Simulation summary

formula  space group  case  functional  result
Cl6CuIr  C2/m, #12  v_Ir^{×}, 32 atoms per supercell  r2SCAN+D3(BJ)  N(E) within ~0.4 eV of EF 0.587 states/eV per atom; electron spin polarization in an energy window around EF -59.28 %; total spin moment ms of the cell 6.991 μB; maximum local spin moment 0.667 μB
Ni7In3  C2/m  (010) surface, 7.6 Å film  PBEsol  surface energy 1.77 J/m^2
C4Hf3V  Pm-3m, #221  Va_Hf^{×}, 32 atoms per supercell  HSE06  N(E) within ~0.4 eV of EF 0.132 states/eV per atom
C2HfN2Ti3  R-3m, #166  -  PBEsol  N(E) within ~0.4 eV of EF 0.321 states/eV per atom